{"compound": "Ir3Au", "space_group": "R-3m", "method": "DFT (PBEsol)", "theoretical density [g/cc]": 21.76, "⟨dNN⟩ [Å]": 2.692, "a-axis lattice constant [Å]": 2.746, "lattice constant c [Å]": 27.11, "mean distance between the gold site and the 12 closest atoms [Å]": 2.797}
{"compound": "hexagonal Ti6AgTe2", "space_group": "P-62m, #189", "method": "r2SCAN meta-GGA", "theoretical density [g/cc]": 6.530, "⟨dNN⟩ [Å]": 2.708, "a-axis lattice constant [Å]": 7.217, "lattice constant c [Å]": 3.666, "mean distance between the silver site and the 6 closest atoms [Å]": 2.581}
{"compound": "tetragonal LaAuZn2Sn", "space_group": "I4mm, #107", "method": "r2SCAN meta-GGA", "theoretical density [g/cc]": 8.797, "⟨dNN⟩ [Å]": 2.768, "a-axis lattice constant [Å]": 4.434, "lattice constant c [Å]": 11.24, "mean distance between the lanthanum site and the 16 closest atoms [Å]": 3.497}
{"compound": "hexagonal CaAgP", "space_group": "P63/mmc, #194", "method": "HSE06 hybrid DFT", "theoretical density [g/cc]": 4.709, "⟨dNN⟩ [Å]": 2.724, "a-axis lattice constant [Å]": 4.337, "lattice constant c [Å]": 7.747, "mean distance between the calcium site and the 12 closest atoms [Å]": 3.165}
{"compound": "tetragonal Rb3KSe2", "space_group": "P-4m2, #115", "method": "HSE06 hybrid DFT", "theoretical density [g/cc]": 2.963, "⟨dNN⟩ [Å]": 3.447, "a-axis lattice constant [Å]": 5.643, "lattice constant c [Å]": 7.980, "mean distance between the selenium site and the 8 closest atoms [Å]": 3.456}
{"compound": "WIr2", "space_group": "Cmcm", "method": "r2SCAN meta-GGA", "theoretical density [g/cc]": 21.50, "⟨dNN⟩ [Å]": 2.700, "a-axis lattice constant [Å]": 8.307, "cell length b [Å]": 4.847, "lattice constant c [Å]": 4.361, "mean distance between the iridium site and the 12 closest atoms [Å]": 2.742}
{"compound": "NaAu", "space_group": "Fm-3m", "method": "HSE06 hybrid DFT", "theoretical density [g/cc]": 6.632, "⟨dNN⟩ [Å]": 3.020, "a-axis lattice constant [Å]": 6.039, "mean distance between the sodium site and the 6 closest atoms [Å]": 3.020}
{"compound": "orthorhombic AlB2As3", "space_group": "Imm2, #44", "method": "r2SCAN meta-GGA", "theoretical density [g/cc]": 4.585, "⟨dNN⟩ [Å]": 2.141, "a-axis lattice constant [Å]": 3.559, "cell length b [Å]": 10.79, "lattice constant c [Å]": 5.157, "mean distance between the aluminum site and the 4 closest atoms [Å]": 2.409}
{"compound": "Y3TaN4", "space_group": "Cmmm", "method": "DFT (PBEsol)", "theoretical density [g/cc]": 8.081, "⟨dNN⟩ [Å]": 2.277, "a-axis lattice constant [Å]": 6.681, "cell length b [Å]": 9.372, "lattice constant c [Å]": 3.306, "mean distance between the yttrium site and the 6 closest atoms [Å]": 2.393}
{"compound": "monoclinic Rb2KTlBr4", "space_group": "P2/m, #10", "method": "HSE06 hybrid DFT", "theoretical density [g/cc]": 3.801, "⟨dNN⟩ [Å]": 3.395, "a-axis lattice constant [Å]": 8.376, "cell length b [Å]": 4.840, "lattice constant c [Å]": 8.387, "angle between the a and c axes of the conventional cell [°]": 109.4}
{"compound": "tetragonal Ir4Ni2AlIn5", "space_group": "I4/mmm, #139", "method": "r2SCAN meta-GGA", "theoretical density [g/cc]": 13.11, "⟨dNN⟩ [Å]": 2.699, "a-axis lattice constant [Å]": 4.336, "lattice constant c [Å]": 20.04, "mean distance between the iridium site and the 14 closest atoms [Å]": 2.922}
{"compound": "hexagonal IrCu3", "space_group": "P-6m2, #187", "method": "r2SCAN meta-GGA", "theoretical density [g/cc]": 12.75, "⟨dNN⟩ [Å]": 2.547, "a-axis lattice constant [Å]": 2.617, "lattice constant c [Å]": 8.407, "mean distance between the iridium site and the 12 closest atoms [Å]": 2.636}
{"compound": "Zr4S5Se3", "space_group": "Cm", "method": "r2SCAN+D3(BJ)", "theoretical density [g/cc]": 4.434, "⟨dNN⟩ [Å]": 2.567, "a-axis lattice constant [Å]": 26.02, "cell length b [Å]": 3.613, "lattice constant c [Å]": 6.249, "angle between the a and c axes of the conventional cell [°]": 103.7}
{"compound": "tetragonal HfTiZnGa", "space_group": "I-4m2, #119", "method": "r2SCAN meta-GGA", "theoretical density [g/cc]": 9.040, "⟨dNN⟩ [Å]": 2.834, "a-axis lattice constant [Å]": 4.144, "lattice constant c [Å]": 7.732, "mean distance between the hafnium site and the 12 closest atoms [Å]": 2.866}
{"compound": "orthorhombic MnAlGe", "space_group": "Pnma, #62", "method": "r2SCAN meta-GGA", "theoretical density [g/cc]": 6.669, "⟨dNN⟩ [Å]": 2.518, "a-axis lattice constant [Å]": 6.185, "cell length b [Å]": 3.109, "lattice constant c [Å]": 8.005, "mean distance between the germanium site and the 14 closest atoms [Å]": 2.746, "experiment": "MnAlGe (tetragonal, P4/nmm): density = 5.65 g/cm³"}
{"compound": "Pd", "system": "biaxially strained by +1.6% in the (110) plane", "method": "r2SCAN meta-GGA", "theoretical density [g/cc]": 11.66, "⟨dNN⟩ [Å]": 2.717, "shortest Pd nearest-neighbour distance [Å]": 2.717, "maximum distance from Pd to its first-shell neighbors [Å]": 2.808, "(110) out-of-plane strain [%]": -1.697, "experiment": "unstrained Pd (cubic, Fm-3m): density = 12 g/cm³ (293 K)"}
{"compound": "rhombohedral Li3MoO3F3", "space_group": "R3, #146", "method": "r2SCAN meta-GGA", "theoretical density [g/cc]": 3.621, "⟨dNN⟩ [Å]": 1.883, "a-axis lattice constant [Å]": 5.041, "lattice constant c [Å]": 13.87, "mean distance between the lithium site and the 6 closest atoms [Å]": 2.080}
{"compound": "triclinic Pt10GaSn", "space_group": "P-1, #2", "method": "r2SCAN meta-GGA", "theoretical density [g/cc]": 19.05, "⟨dNN⟩ [Å]": 2.745, "a-axis lattice constant [Å]": 4.793, "cell length b [Å]": 6.314, "lattice constant c [Å]": 6.878, "avg. distance from Sn to its 12 NNs [Å]": 2.816}
{"compound": "tetragonal TiIn", "space_group": "P4/mmm, #123", "method": "r2SCAN meta-GGA", "theoretical density [g/cc]": 7.134, "⟨dNN⟩ [Å]": 2.979, "a-axis lattice constant [Å]": 2.979, "lattice constant c [Å]": 4.267, "mean distance between the indium site and the 12 closest atoms [Å]": 2.992}
{"compound": "TaV4", "space_group": "I4/m", "method": "r2SCAN meta-GGA", "theoretical density [g/cc]": 8.941, "⟨dNN⟩ [Å]": 2.605, "a-axis lattice constant [Å]": 6.837, "lattice constant c [Å]": 3.057, "avg. distance from V to its 8 NNs [Å]": 2.632}
{"compound": "trigonal NbMoSe3Te", "space_group": "P3m1, #156", "method": "r2SCAN+rVV10", "theoretical density [g/cc]": 6.740, "⟨dNN⟩ [Å]": 2.601, "a-axis lattice constant [Å]": 3.437, "lattice constant c [Å]": 13.33, "mean distance between the niobium site and the 6 closest atoms [Å]": 2.680}
{"compound": "orthorhombic In2GaAl3P6", "space_group": "C222, #21", "method": "r2SCAN meta-GGA", "theoretical density [g/cc]": 3.548, "⟨dNN⟩ [Å]": 2.404, "a-axis lattice constant [Å]": 5.616, "cell length b [Å]": 16.84, "lattice constant c [Å]": 5.603, "mean distance between the phosphorus site and the 4 closest atoms [Å]": 2.432}
{"compound": "rhombohedral Pb4SSe2Te", "space_group": "R3m, #160", "method": "r2SCAN meta-GGA", "theoretical density [g/cc]": 7.934, "⟨dNN⟩ [Å]": 3.071, "a-axis lattice constant [Å]": 4.395, "lattice constant c [Å]": 43.02, "average Pb-site bond length (first coordination sphere) [Å]": 3.093}
{"compound": "hexagonal Li2AgAs", "space_group": "P63/mmc, #194", "method": "r2SCAN meta-GGA", "theoretical density [g/cc]": 4.793, "⟨dNN⟩ [Å]": 2.596, "a-axis lattice constant [Å]": 4.482, "lattice constant c [Å]": 7.834, "mean distance between the silver site and the 3 closest atoms [Å]": 2.588}